First-principles data

| compound | symmetry | case | theory | remark | energy relative to the Cm order with 62% unlike pairs [meV/atom] |
|---|---|---|---|---|---|
| SnGe2Si | Cm | R3m order with 75% unlike pairs | revTPSS | doubtful: it includes the strain energy of another functional's geometry | 33.09 |